Within r²SCAN, monoclinic CaCoMg14 (Pm) is found to have a Co 3d electron count per atom (filled states) of 7.9 and an occupied Co 3d band center relative to the Fermi level of -2.21 eV.
La15YIn4 (P4/mmm) was studied in r²SCAN, where its formation energy from the elements equals -0.30 eV/atom.
Within r²SCAN, monoclinic Fe6Ni2Pt (C2/m) is found to have a C11 of 299 GPa, a C12 of 179 GPa, a C13 of 118 GPa, a C22 of 194 GPa, a C23 of 187 GPa and a C33 of 268 GPa.
Within r²SCAN, Cr4AlSi (P4/mmm) is found to have an aluminum electric field gradient (Vzz) of -0.66 ×10²¹ V/m², an electric field gradient asymmetry η at the aluminum nucleus of 0.00, a magnitude of e²qQ/h at the Al site of 2.33 MHz, a frequency of the uppermost Al NQR line of 0.698 MHz, a silicon electric field gradient (Vzz) of -1.61 ×10²¹ V/m² and an electric field gradient asymmetry η at the silicon nucleus of 0.00.
Within r²SCAN, hexagonal AlRhSc (P-62m) is found to have a hyperbolic window width of 0.00 eV and an avg. Im ε_inter for λ from 800 to 2500 nm of 48.
Within r²SCAN+U shifted to the HSE06 gap, VP2O7 (P21/c) is found to have a theoretical absorption edge offset above Eg of 0.23 eV, an energy at which direct absorption first reaches 10 per micrometre of 4.04 eV, an optical absorption coefficient for vertical transitions at a wavelength of 589 nm of 0.00 per μm and a theoretical maximum power conversion efficiency of a 0.5 μm thick solar cell from direct absorption of 5.7 %.
monoclinic Br8IrZn2 (C2/m) was studied in HSE06, where its magnitude of the largest Ir magnetic moment within atomic spheres equals 0.55 μB.
Within r²SCAN+U, monoclinic Mo4O24P5 (Cc) is found to have an electron mass 12° off the ab-plane normal of 15 m₀, an effective mass of electrons along the crystallographic b axis of 24 m₀ and an electron effective mass at 12° from the a axis of 39 m₀.
monoclinic AlCs3O3 (P21/c) was studied in r²SCAN, where its formation energy from the elements equals -2.09 eV/atom.
orthorhombic Au2Gd2In3IrY (Amm2) was studied in r²SCAN, where its plasma frequency ωp equals 2.34 eV, its root-mean-square Fermi velocity equals 2.91 ×10⁵ m/s, its λ × ρ0 equals 29.1 ×10⁻¹⁶ Ω m², its minimum unscreened plasma frequency equals 2.12 eV, its maximum plasma frequency equals 2.62 eV and its ρλ product along the best axis equals 21.9 ×10⁻¹⁶ Ω m².
Within r²SCAN, Li3CuF7 (Cm) is found to have an average partial charge on lithium by Bader partitioning of 0.92 e, an average partial charge on copper by Bader partitioning of 1.81 e and an average partial charge on fluorine by Bader partitioning of -0.65 e.
Within r²SCAN, orthorhombic LiCl·H2O (Cmcm) is found to have an O 2p electron count per atom (filled states) of 5.1, a normalized first moment of the occupied O 2p projected density of states about the VBM of -4.05 eV, a H 1s electron count per atom (filled states) of 0.4, a normalized first moment of the occupied H 1s projected density of states about the VBM of -6.54 eV, a Cl 3p electron count per atom (filled states) of 5.7 and a normalized first moment of the occupied Cl 3p projected density of states about the VBM of -0.72 eV.
Within r²SCAN, Hf4WIn3 (P4/mmm) is found to have a tungsten electric field gradient (Vzz) of 34.8 ×10²¹ V/m² and an electric field gradient asymmetry η at the tungsten nucleus of 0.00.
Nd5As2O10Cl (C2/m) was studied in r²SCAN, where its mean Bader atomic volume of neodymium equals 17.1 Å3, its mean Bader atomic volume of arsenic equals 14.7 Å3, its mean Bader atomic volume of oxygen equals 14.4 Å3 and its mean Bader atomic volume of chlorine equals 28.9 Å3.
Within r²SCAN, monoclinic AsFNi (P21) is found to have a closest Ni–F contact distance of 1.97 Å and a closest Ni–As contact distance of 2.37 Å.
Eu3Pd2P4 (C2/m) was studied in r²SCAN, where its mean atomic volume equals 20.2 Å³ per atom.
monoclinic BaGeTe2 (C2/c) was studied in r²SCAN+rVV10, where its mean atomic volume equals 38.0 Å³ per atom.
tetragonal CFe6Ga2 (P4/mmm) was studied in r²SCAN, where its gallium electric field gradient (Vzz) equals 1.88 ×10²¹ V/m², its electric field gradient asymmetry η at the gallium nucleus equals 0.00, its magnitude of e²qQ/h at the Ga site equals 7.77 MHz, its frequency of the uppermost Ga NQR line equals 3.89 MHz, its carbon electric field gradient (Vzz) equals -0.42 ×10²¹ V/m² and its electric field gradient asymmetry η at the carbon nucleus equals 0.00.
monoclinic Br5LiNpTl (C2/c) was studied in r²SCAN+rVV10, where its net magnetic moment μ equals 0.50 μB per atom.
Within r²SCAN, tetragonal Ca4In5Mg (P4/mmm) is found to have a G of 18.9 GPa, a Young modulus of 48.8 GPa, a Poisson's ratio (μ) of 0.29, a crystal density of 4.66 g/cm3, a modulus of hydrostatic compression of 39.0 GPa and an elastic anisotropy index Aᵁ of 4.1.
Cr2O5 (P-1) was studied in r²SCAN+U+rVV10, where its average partial charge on chromium by Bader partitioning equals 2.14 e and its average partial charge on oxygen by Bader partitioning equals -0.85 e.
Within r²SCAN, tetragonal AlNi6V (P4/mmm) is found to have an average partial charge on vanadium by Bader partitioning of 1.17 e, an average partial charge on nickel by Bader partitioning of -0.53 e and an average partial charge on aluminum by Bader partitioning of 2.01 e.
Within r²SCAN, monoclinic La4RuSb (P21/m) is found to have a La 5d electron count per atom (filled states) of 2.1, an occupied La 5d band center relative to the Fermi level of -1.73 eV, a La 4f electron count per atom (filled states) of 0.2, an occupied La 4f band center relative to the Fermi level of -1.70 eV, a Ru 4d electron count per atom (filled states) of 7.3 and an occupied Ru 4d band center relative to the Fermi level of -2.24 eV.
orthorhombic BaO5Tm2Zn (Pnma) was studied in r²SCAN, where its C11 equals 265 GPa, its C12 equals 75.0 GPa, its C13 equals 108 GPa, its C22 equals 327 GPa, its C23 equals 72.6 GPa and its C33 equals 231 GPa.